hexagonal Zr4InC2Sb (#187)
functional: DFT (r2SCAN)
electrons per atom (filled shells, C 2p): 3.3
band centre from the Fermi level (filled shells, C 2p): -3.32 eV
electrons per atom (filled shells, Sb 5s): 1.6
band centre from the Fermi level (filled shells, Sb 5s): -9.97 eV
electrons per atom (filled shells, Sb 5p): 3.5
band centre from the Fermi level (filled shells, Sb 5p): -3.54 eV

orthorhombic Sc3PdGaAl2Ge2 (#38)
functional: DFT (r2SCAN)
electrons per atom (filled shells, Ge 4p): 3.2
band centre from the Fermi level (filled shells, Ge 4p): -3.54 eV